Computed values

formula, symmetry, case, theory, remark, result
a-Al2O3 (7.2 OH/nm²), -, "reaction BuCCH → C6H9* + H* (by C-H scission; BuCCH = 1-hexyne), 1.11 nm² slab cell, gas phase at 10 Pa", transition-state theory on ωB97M-V//r²SCAN+rVV10, r2SCAN+rVV10 missed its lab check on sticking probabilities; a lower path may exist; includes a surface proton's move; one patch of a glass that a learned potential made; the slab has a lower form; with estimated vibrations, log10 of the rate constant of the reaction from the adsorbed state in s⁻¹ (250 °C) -2.6
a-In–Ga–Zn–O with cation ratio In:Ga:Zn = 2:1:1, -, "Ga atom (bonded to 4 O; 3.19 Å from the defect) at interstitial H (charge -1; as a hydroxyl; nearest metals In at 2.5 Å, Zn at 2.5 Å, In at 2.6 Å, In at 2.6 Å and Zn at 2.7 Å)", r²SCAN, "such values missed their lab check; a learned potential made the glass; metals trap two of the electrons, and in HSE06 such forms are almost never as stable as charge +1; the sign means little, as η is near 1", quadrupole coupling C_Q of ⁷¹Ga 6.1 MHz; field-gradient asymmetry η 0.95
wurtzite-type AlN with beryllium substituted on 12.5% and silicon on 12.5% of the cation sites, -, "zero external stress, single Al36Be6Si6N48 SQS cell, concerted ferroelectric switching via layered hexagonal geometry", r²SCAN+rVV10, -, volume per cation site (at the transition state) 18.68 Å³; c/a ratio (at the transition state) 1.288; calculated band gap (at the transition state) 3.50 eV
titanium, "P6_3/mmc, no. 194", interstitial Co diffusion, RPBE on r²SCAN geometries, not checked against measurements; a lower path may be missing; activation energies built on it missed their lab check, migration barrier (along [001]) 0.05 eV; upper bound on the migration barrier (in all three dimensions) 0.20 eV
shorted FeCAP made of (001)-oriented Pca21 HfO2 and Al(111) electrodes, -, "8 cation layers thick, fcc Al strained to match the film, abrupt interfaces, single domain, polarization referenced to cubic fluorite", self-consistent HSE06 on r²SCAN+rVV10 geometries, the same calculation in HSE06 missed its lab check; the electrode is strained by up to 7.3%; a hybrid is unreliable in the metal, electron barrier (interface that the polarization points away from) 2.09 eV; electron barrier (interface that the polarization points toward) 2.17 eV; hole barrier (interface that the polarization points away from) 4.03 eV; hole barrier (interface that the polarization points toward) 3.96 eV
"thermal ALD of Ru on Ru(0001) from Ru(CH2CHCH2)2(cod), then O2, then H2", -, "doses: 10 Pa for 2 s then 100 Pa for 10 s then 100 Pa for 10 s, with 5 s purges, cod: 1,5-cyclooctadiene", a mean-field microkinetic model on optB88-vdW//rev-vdW-DF2 (worse than guessing on published processes), "this model missed its lab check; the model has no sink for the precursor's carbon, so any that stays limits growth; the window has gaps", lowest temperature of the ALD window (scanned from 50 to 400 °C) 200 °C
HCl(ads) → Cl(ads) + H(ads) on Mo(321) with 9.0 Cl atoms per nm² preadsorbed, -, 1.11 nm² of surface per periodic cell, rev-vdW-DF2, "this method missed its lab check on clean surfaces' barriers; the layer rearranges into a higher form than its reference, and a lower one may exist; the saddle is mainly another motion than the bond's breaking", activation barrier from the adsorbed reactant 0.58 eV; reverse activation barrier from the separately adsorbed products 1.85 eV; energy of the transition state relative to the gas-phase reactant 0.36 eV
diamond cubic silicon, -, "Al_{Si}-Zn_{Si} pair, 0 charge state, S = 1/2, symmetry close to Cs", r²SCAN on HSE06 geometries, the cell is far too small for this state, net spin on all the Al atoms 0.01 electrons; net spin on all the Si atoms 0.92 electrons; net spin on all the Zn atoms 0.07 electrons